First-principles data

| Crystal | Space group | Theory | Result |
|---|---|---|---|
| monoclinic yttrium cobalt silicide Y$_{3}$CoSi$_{3}$ | C2/m | r2SCAN meta-GGA | formation energy -0.81 eV/atom |
| tetragonal Tl$_{5}$Br$_{4}$F | I4/mmm | r2SCAN+rVV10 | formation energy -1.05 eV/atom |
| CsPbVI6 | P1 | r2SCAN+U+rVV10 | E above hull 56 meV atom⁻¹; density 5.28 g cm⁻³; E$_{form}$ (SOC) -0.832 eV/atom |
| orthorhombic yttrium cobalt germanide Y$_{2}$CoGe | Amm2 | r2SCAN meta-GGA | interband ε$_{2}$ averaged over 800–2500 nm 25 |